Computed values

We ran rVV10 on C3GePb3Sn (No. 25) (remark: without LO-TO splitting) and found that its highest Γ-point phonon frequency is 475 cm-1.

We ran PET-OMat-S (machine-learned potential) on BaGeMn (No. 129) ((100) biaxial strain, ε∥ = -3%, ε⊥ = 0) (remark: without LO-TO splitting) and found that its highest Γ-point phonon frequency is 252 cm-1.

We ran PET-OMAD-S (machine-learned potential) on rock-salt CHf (ε_biax = +1% in the (111) plane) (remark: without LO-TO splitting) and found that its highest Γ-point phonon frequency is 385 cm-1.

We ran GGA-PBEsol on IrV5 (No. 65) (remark: without LO-TO splitting) and found that its highest Γ-point phonon frequency is 335 cm-1.

When HfN (P-62m) is calculated with WC (remark: without LO-TO splitting), the highest Γ-point phonon frequency is 721 cm-1.

We ran HSE06 on Bi2Fe (No. 140) (remark: doubtful; without LO-TO splitting) and found that its highest Γ-point phonon frequency is 130 cm-1.

We ran BLYP on LiBSe2 (I-42d) (at 1.5 GPa) (remark: without LO-TO splitting) and found that its highest Γ-point phonon frequency is 564 cm-1.

When CCrTa (No. 156) (ε_biax = +0.75% in the (11-20) plane) is calculated with PET-OMat-S (machine-learned potential) (remark: without LO-TO splitting), the highest Γ-point phonon frequency is 638 cm-1.

We ran optB88-vdW on HfRh2Al (Fm-3m) (remark: without LO-TO splitting) and found that its highest Γ-point phonon frequency is 266 cm-1.

When YNi2In (R-3m) is calculated with GGA-PBEsol (remark: without LO-TO splitting), the highest Γ-point phonon frequency is 220 cm-1.

When Pd3Si (No. 221) is calculated with LDA (remark: without LO-TO splitting), the highest Γ-point phonon frequency is 256 cm-1.

When B2BaO6Pb (No. 148) is calculated with HISS (remark: without LO-TO splitting), the highest Γ-point phonon frequency is 1269 cm-1.